Simulation summary

## ordered SnPbS$_{1.5}$Se$_{0.5}$ in Cm
B3PW91 results
remark: doubtful: it includes the strain energy of another functional's geometry
formation energy referenced to the C2/m phases of Pb$_{4}$S$_{3}$Se and Sn$_{4}$S$_{3}$Se: 9.399 meV atom⁻¹